[PBEsol on r2SCAN geometries] amorphous SiO2 between TiN(001) electrodes with 1.7 more O per nm², interstitial H (3.2 Å into the electrode from the electrode's outer plane; nearest its centre are H at 0.0 Å, Ti at 1.7 Å and Ti at 1.8 Å) in a stack (remark: atoms' shifts narrowly missed their lab check; one small model of the interface): defect-induced initial-state Ti 2p CLS of a single atom at 3.5 Å from the centre of the defect = 0.10 eV
[RPBE at r2SCAN's lattice] wurtzite GaN in P6_3mc, complex of a Mn-for-Ga substitution and a S-for-N substitution (Mn_Ga–S_N), charge 0, Cs symmetry, local vibrational mode: the highest of 3, in a phonon gap (remark: its lab check passed, but had no case like this): mode frequency (harmonic) = 405 cm-1
[r2SCAN+rVV10] vacancy-compensated 12.5 cation% Al-doped ZrO2 in the polar Pca21 structure (3.12% of O sites vacant, layer-by-layer dopant filling of adjoining cation planes stacked along a), stress-free, Zr28Al4O62 cell, uniform polarization reversal with oxygen crossing the cation planes, through Pbcm (remark: not checked against measurements; the polar phase is strongly distorted): polarisation switching barrier = 189.8 meV per formula unit, ΔE between final and initial polarization states, E_final − E_initial, with dopants kept on their original sites = 52.5 meV per formula unit, ferroelectric polarization P_s along c, half of the total reversal 2P_s = 82.5 μC/cm²
[r2SCAN meta-GGA] interstitial C near the interface of Si4O5N2 on Si(001), 0.7 Å into the Si from interface 2, bonded to 1 H + 3 Si at charge +2, bonded to 3 Si at charge -2 (remark: one site in one model; the defect moves or rebonds away from this site; the same calculation in HSE06 missed its lab check): U_eff (q = +1) = 1.22 eV
[HSE06 hybrid DFT] sapphire (Al2O3), complex of a Cl-for-O substitution and a N-for-O substitution (Cl_O–N_O), in its lowest form at each charge (remark: the supercell may bias an open shell's anisotropy; its two charges lie on unlike sites or axes; not checked against measurements): Fermi level above E_V at which the stable charge state changes between +1 and 0, for a hydrostatic volume change of -1.5% = 2.640 eV, Fermi level above E_V at which the stable charge state changes between +1 and 0, for a hydrostatic volume change of +1.5% = 2.627 eV, (+1/0) charge transition level above the VBM at -2% biaxial strain in the (001) plane = 2.596 eV, (+1/0) charge transition level above the VBM at +2% biaxial strain in the (001) plane = 2.472 eV, ε(+1/0) − E_VBM for the lowest-energy orientation under [100] uniaxial stress at -1% strain = 2.623 eV, ε(+1/0) − E_VBM for the lowest-energy orientation under [100] uniaxial stress at +1% strain = 2.595 eV
[transition-state theory on rev-vdW-DF2//r2SCAN+rVV10] hydroxylated anatase TiO2(001) surface with a terminal OH density of 4.7 nm⁻², reaction OH* + N2H4 → NHNH2* + H2O (surface group's replacement), 1.28 nm² cell (remark: not checked against measurements; a barrierless path may exist; the products lie above the transition state): log10 of the reaction rate per free site in s⁻¹ from the gas at 1 Torr and 100 °C = 2.1, log10 of the reaction rate per free site in s⁻¹ from the gas at 1 Torr and 200 °C = 1.7, log10 of the reaction rate per free site in s⁻¹ from the gas at 1 Torr and 300 °C = 1.4, log10 of the reaction rate per free site in s⁻¹ from the gas at 1 Torr and 400 °C = 1.3, log10 of the surface reaction rate constant in s⁻¹, starting from the adsorbed state, at 100 °C = 4.5, log10 of the surface reaction rate constant in s⁻¹, starting from the adsorbed state, at 200 °C = 6.3
[r2SCAN+rVV10//rev-vdW-DF2] I loss from SiI2OH* to give SiIOH* and I* on the Si-terminated (10-11) facet of hexagonal-phase MoSi2 (remark: the same calculation in rev-vdW-DF2 missed its lab check; the barrier may be too low, as DFT didn't follow the whole path): forward barrier E_a,fwd, referenced to the adsorbed reactant = 0.15 eV
[r2SCAN meta-GGA] amorphous In-Ga oxide (In:Ga = 3:1), In atom (bonded to 5 O; to 6 O without the defect; 3.59 Å from the defect) at an O vacancy with one H 2.3 Å away (charge -1; as H on metal; the missing O was bonded to 4 In; the metals nearest to the vacant site are Ga at 1.6 Å, In at 2.2 Å, In at 2.3 Å, In at 2.6 Å and In at 3.7 Å) (remark: such values missed their lab check, which had only other elements; a learned potential made the glass; it may ionize in a larger cell; metals trap two of the electrons, and in HSE06 such forms are almost never as stable as charge +1): ¹¹⁵In NQCC (C_Q) = 334 MHz, asymmetry parameter of the nuclear quadrupole interaction = 0.88
[HSE06 hybrid DFT] a Si dangling bond (backed by two O and one Si) near the interface of SiO2 on Si(001) (model 2), 0.9 Å into the amorphous SiO2 from interface 1, total charge 0, reaction: Si-H + H2S → Si-SH + H2 (remark: one path at one site in one model; not checked against measurements): relative energy of the initial configuration (zero: neutral passivated defect alone + gaseous H2S) = 0.24 eV, energy of the transition state with respect to a lone neutral passivated site and a free H2S molecule = 1.98 eV, final-state energy relative to the isolated neutral passivated site and gas-phase H2S = 0.62 eV
[optB88-vdW on rev-vdW-DF2 geometries] clean iridium (111) surface, ordered monolayer of the carboxylic acid C7H5F9O2 (R-COOH → RCOO* + ½ H2, R = 1H,1H,2H,2H-perfluorohexyl), 3.14 molecules per nm², 2 per cell (remark: this kind of calculation missed its lab check; such changes were mostly too negative; noisy by about 0.05 eV): work-function modification Δϕ due to the coating = 0.11 eV
[DFT (PBEsol)] orthorhombic Pca2₁ ZrO2, (101) film at -3% biaxial strain, uniform polarization reversal with oxygen crossing the cation planes, through Pbcm (remark: not checked against measurements): polarisation switching barrier = 99.5 meV per formula unit, ferroelectric polarization P_s along c, half of the total reversal 2P_s = 63.4 μC/cm²
[transition-state theory on PBEsol with r2SCAN+rVV10's prefactor] a single W adatom on Mo(110) with Ti in a quarter of its top layer (remark: not checked against measurements; the added element's arrangement is assumed): adatom hop rate per path along the easy diffusion direction at 25 °C = 5.6e-11 s⁻¹, adatom hop rate per path along the easy diffusion direction at 100 °C = 1.9e-06 s⁻¹, adatom hop rate per path along the easy diffusion direction at 250 °C = 0.28 s⁻¹, adatom hop rate per path along the easy diffusion direction at 400 °C = 200 s⁻¹
[rev-vdW-DF2] the transition state for diffusion of F into the Ni/Si-terminated NiSi(010) surface, axes b < a < c, the most weakly bound atom of an adsorbed layer of 5.2 F atoms/nm² (3 per cell), with the others left on the surface, between its most stable site up to 2.15 Å deep and that 2.15 to 4.3 Å deep (remark: a whole plane shifted sideways, so it may depend on the slab's size): Δr_max of the host atoms (due to all F in the cell) = 1.55 Å, E_strain of the host lattice (whole cell, due to all F atoms) = 3.51 eV
[HSE06 hybrid DFT] C in Fd-3m, Zn on C's site, charge 0, spin 1, about C2v symmetry, nucleus: Zn with 4 C at 1.78 to 1.84 Å, part of the defect, 1.84 Å from the atom with the most spin: zinc-67 nuclear quadrupole coupling constant (NQCC) = -76.4 MHz, nuclear quadrupole coupling asymmetry η = 0.33, site spin magnetisation (Voronoi-cell integration) = 0.246 electrons, PAW-sphere s spin population of the atom = -0.014 electrons, site-projected net spin of p character (PAW sphere) = 0.242 electrons, d-projected spin magnetization within the atom's PAW sphere = 0.114 electrons
[optB88-vdW//rev-vdW-DF2] dissociation of adsorbed H2O into adsorbed OH and H on Rh(211) at an EtCp precoverage of 1.7 nm⁻², 1.78 nm² cell (remark: the same calculation in rev-vdW-DF2 missed its lab check on clean surfaces' barriers; the clean surface's cell may differ in width): transition-state energy relative to that on the clean surface, both referenced to the gas phase = 0.11 eV
[rev-vdW-DF2 with HSE06 band edges] galena (PbS), Si-for-Pb substitution (Si_Pb), with the pure elements as reservoirs (remark: not checked against measurements): formation energy with the Fermi level at midgap = 1.01 eV, thermodynamically stable charge state at E_F = E_VBM + E_g/2 = 2 e